Computed values

Crystal	Symmetry	Case	Method	Remark	Result
WRu₂	P-3m1	-	PBE	-	bulk modulus 288 GPa
Sn₃PtS₈	R-3m	-0.8% biaxial strain parallel to (0001)	PET-OMAD-S (machine-learned potential)	-	lowest optical phonon at the zone centre (negative if imaginary) 58.34 cm⁻¹
In₂AlN₂As	P3m1	-	PBE+D3	-	density of states within about 0.2 eV of the Fermi level 0.272 states/eV per atom
BaMnSb₂	I4/mmm	-	LDA	not the ground state	magnetic moment 0.98 μB per atom
YBi (yttrium bismuthide)	Fm-3m	using the YSb cell parameters	PBEsol	-	mean distance to the nearest neighbour 3.059 Å; mean distance from the Bi site to its 6 nearest neighbours 3.059 Å
ordered SrHf₀.₅Zr₀.₅O₃	I4/m	-1.5% biaxial strain parallel to (001)	HSE06@PBE	-	theoretical smallest direct gap 5.781 eV
Sn₆SiO₈	P6₃mc	under uniaxial strain of +1% in the [0001] direction, other dimensions fixed	HSE06@PBE	-	theoretical smallest direct gap 2.601 eV
Y2ScInN4	P2/m	-1.6% biaxial strain in the (001) plane	PBE	-	theoretical smallest direct gap 0.750 eV
Sn2Ge2SSe3	R-3m	-	LDA	-	volume 22.6 Å³ per atom
Rb₂InCuCl₆	Fm-3m	-1.2% biaxial strain parallel to (001)	PBEsol	-	theoretical band gap 0.00 eV
TaMoS₂Se₂	P3m1	-	rev-vdW-DF2	-	formation energy -0.91 eV per atom
FeCo₃S₈	R-3	-	PBEsol	-	magnetic moment 0.22 μB per atom